the gas-phase oxidative addition WCp2 + H2 → WH2Cp2 by transition-state theory with Eckart tunneling on ωB97M-V//ωB97X-D3(BJ) (remark: this method missed its lab check on rates; spin-contaminated; needs a change of spin, so may be far slower; may be far slower at low pressure; strong spin-orbit coupling is left out) => log10 of the singlet-channel reaction efficiency k/k$_{coll}$ at 100 °C in the high-pressure limit -9.1, log10 of the singlet-channel reaction efficiency k/k$_{coll}$ at 200 °C in the high-pressure limit -7.8, log10 of the singlet-channel reaction efficiency k/k$_{coll}$ at 300 °C in the high-pressure limit -6.8, log10 of the singlet-channel reaction efficiency k/k$_{coll}$ at 400 °C in the high-pressure limit -6.1
gas-phase DEA pathway from TiF(OH) to the fragment anion OH⁻ and its neutral counterpart TiF by CCSD(T)//ωB97X-D3(BJ) (remark: not checked against measurements) => thermodynamic threshold energy at 0 K 3.67 eV